Calculated properties

Crystal & System & Theory & Remark & Transition level above valence band of ZnO (+3/+2) [eV] \\
\hline
near-interface V_O–N complex for a-Al2O3 on ZnO(11-20) & in the ZnO, 0.5 Å away from interface 1 & hybrid DFT (HSE06) & one site in one model; a metastable level; includes a wider rearrangement of the stack; this method missed its lab check & 2.02 \\